DFT results

- N DB with three Ga back bonds near the Si<sub>3</sub>N<sub>4</sub>/GaN interfaces on the polar faces, 0.8 Å into the GaN from interface 2, the N face, (000-1), of GaN against Si3N4, total charge 0, reaction: N-H + H′2 → N-H′ + HH′: r2SCAN+rVV10 (remark: one path at one site in one model; an end point may not be fully relaxed; not checked against measurements) product-state energy referenced to the isolated neutral passivated defect and gaseous H<sub>2</sub> 0.26 eV
- N DB with three Ga back bonds near the Si<sub>3</sub>N<sub>4</sub>/Al<sub>0.25</sub>Ga<sub>0.75</sub>N interfaces on the polar faces, 0.9 Å into the Al0.25Ga0.75N from interface 2, the N face, (000-1), of Al0.25Ga0.75N against Si3N4, total charge 0, reaction: N-H + H′2 → N-H′ + HH′: RPBE (remark: one path at one site in one model; an end point may not be fully relaxed; the path dips below its end; not checked against measurements) product-state energy referenced to the isolated neutral passivated defect and gaseous H<sub>2</sub> 1.22 eV